gaseous NbF5(thf)⁻ (doublet, anion of: pentafluoro(tetrahydrofuran)niobium) was studied in ωB97X-D3(BJ), where its max. Hirshfeld spin on any one F atom equals 0.05 and its Hirshfeld spin population on the tetrahydrofuran ligand equals 0.03.